crystal; case; method; remark; result
pristine monoclinic HfO2(001); Al atom (bonded to O and 2 C, and to O of the surface) of intact adsorbed AlMe2(OiPr), θ = 0.95 nm⁻²; PBEsol ΔSCF on r2SCAN+rVV10 geometries; "not checked against measurements; the surface is metastable, as it has a lower form; at best metastable, as a reacted form is lower; a bond of the surface opens"; relative Al 2p3/2 binding energy (zero at Al bonded to O and 2 C in gas-phase Me2AlOiPr) -1.02 eV
clean wurtzite ZnO(10-10); "Al atom (in CH3Al; bonded to C, and to 3 O of the surface) of the adsorbed product of the step AlMe2* → AlMe* + Me* (earlier: AlMe3 monomer dissociates at its bond to Me), θ = 0.75 nm⁻²"; PBEsol ΔSCF on r2SCAN+rVV10 geometries; "not checked against measurements; the product may have lower forms"; Al 2p3/2 CLS (ref. Al bonded to 3 C in TMAl gas) -1.01 eV